DFT results

r2SCAN's bands fitted to HSE06's (with spin-orbit coupling) gives PdO2 in Pnnm, #58 (temperature: 600, bands: hse06, doping: 21) a band gap Eg used in the calculation (HSE06 including spin–orbit interaction, overlap counted as negative) of 1.41 eV.

r2SCAN's bands fitted to HSE06's (with spin-orbit coupling) gives GeSbSe in Pnna, #52 (temperature: 600, bands: hse06, doping: 19) a band gap Eg used in the calculation (HSE06 including spin–orbit interaction, overlap counted as negative) of 1.70 eV.

r2SCAN's bands fitted to HSE06's (with spin-orbit coupling) gives Li3Ti3Ta2Co5Ge5 in R3m, #160 (temperature: 600, bands: hse06, doping: 21) a band gap Eg used in the calculation (HSE06 including spin–orbit interaction, overlap counted as negative) of 1.67 eV.

r2SCAN's bands fitted to HSE06's (with spin-orbit coupling) predicts that Tl2TeS in Fmmm (temperature: 300, bands: hse06, doping: 20) has a band gap Eg used in the calculation (HSE06 including spin–orbit interaction, overlap counted as negative) of 0.28 eV.